Within r²SCAN+rVV10, Li2HfB2O6 [P-3] is found to have a splitting of the top two valence bands of 0.15 eV.
ScCoLa2O6 [Fm-3m] was studied in r²SCAN+U, where its splitting of the top two valence bands equals 0.00 eV.
Within r²SCAN, lanthanum scandate [P63/mmc] is found to have a splitting of the top two valence bands of 0.22 eV.
Within r²SCAN+rVV10, potassium tetrachloroborate [P21/m] is found to have a splitting of the top two valence bands of 0.00 eV.